Computed values

Crystal & Space group & Case & Method & Result \\
\hline
InAlO$_3$ & R32, no. 155 & +2.25% uniaxial strain along [1-100] & PET-MAD-S 1.6 (machine-learned potential) & volume 11 Å³/atom \\
FeNbS$_2$Se$_2$ & P-6m2, no. 187 & - & LDA & theoretical band gap 0.0 eV \\
Sc2Y3In3O12 & R3 & - & MACE-MPA-0 (machine-learned potential) & formation energy -2.9 eV/atom \\
Al$_2$TaNbS$_8$ & C2, no. 5 & +1.5% biaxial strain in the (001) plane & PBEsol & longest distance from Nb to its first shell of neighbours 2.281 Å; strain normal to the (001) plane -0.921 % \\
In$_2$AlPAs$_2$ & P3m1, no. 156 & - & PET-OMAD-S (machine-learned potential) & bulk modulus 61 GPa \\
GeSe$_2$ & - & sheet & PBE+SOC & density of states within about 0.2 eV of the Fermi level 0.283 states/eV per atom \\
B$_4$N$_3$As & Amm2, no. 38 & - & rVV10 & volume 11 Å³/atom \\
InSbSTe$_2$ & - & sheet, on the lattice of BiSbSTe2 & LAK & theoretical band gap 0.5 eV \\
MoVS$_2$Se$_2$ & P-6m2, no. 187 & -1.5% biaxial strain in the (0001) plane & PBE+rVV10L & magnetic moment 0.1 μB/atom \\
Mg4Al6O12S & I-43m & - & PBE & formation energy -2.8 eV/atom \\
NaFeO2 & C2/m & - & PBE & mean distance from the Fe site to its 6 nearest neighbours 2.064 Å \\
Mn$_4$C$_2$AsCl & P-6m2, no. 187 & - & SevenNet-0 (machine-learned potential) & lowest optical phonon at the zone centre (negative if imaginary) -78.82 cm⁻¹ \\
Li$_2$SrTaNbSe$_7$ & Cmmm, no. 65 & - & PBEsol & volume 22 Å³/atom \\
NbWMoSi$_6$ & Imm2, no. 44 & - & MACE-MPA-0 (machine-learned potential) & lowest optical phonon at the zone centre (negative if imaginary) 130.3 cm⁻¹ \\
YLiOSe & P3m1, no. 156 & - & LDA & theoretical smallest direct gap 1.584 eV \\
wurtzite GaAs & P6$_3$mc, no. 186 & - & PET-MAD-S 1.6 (machine-learned potential) & lowest optical phonon at the zone centre (negative if imaginary) 63.28 cm⁻¹ \\